| compound | symmetry | system | theory | remark | result | lab value |
|---|---|---|---|---|---|---|
| orthorhombic SiGe | No. 51 | (100) biaxial strain, ε∥ = +2.4%, ε⊥ = 0 | MACE-MPA-0 (machine-learned potential) | - | lowest optical phonon frequency at Γ (imaginary shown as negative) 106.1 cm^-1 | - |
| fluorite ZrO2 | - | - | optB86b-vdW | - | calculated band-gap energy 3.41 eV | band gap = 5.8 eV (cubic fluorite, indirect) |
| cubic GaAl3N4 | No. 215 | - | PBE | - | mh* (harmonic average over directions) 0.630 m₀ | - |
| orthorhombic Au4PdIn2Sn | No. 25 | - | PBE | - | average volume per atom 20.8 Å³/atom | - |
| tetragonal PbSiGe2 | No. 115 | shear strain of +1.5% between the [100] and [001] directions | PBEsol | - | calculated band-gap energy 0.00 eV | - |
| tetragonal AlBN2 | No. 115 | (100) biaxial strain, ε = -1% | PBE | - | lattice constant c 4.100 Å; density 3.389 g/cm³; average nearest-neighbor distance 1.691 Å; minimum distance from N to its nearest neighbors 1.637 Å; d_max from N to its first coordination shell 1.843 Å; ε⊥ (normal to the (100) plane) 0.398 % | - |
| BSb3As4 | Amm2 | - | MACE-MPA-0 (machine-learned potential) | doubtful: it relaxed to a cell whose proportions differ from the given one's by over 8% | average volume per atom 24.4 Å³/atom | - |
| bcc Ti | - | - | LDA | - | N(E) within ~0.2 eV of EF 2.287 states/eV per atom; avg. Fermi velocity vF 3.024 10⁵ m/s | - |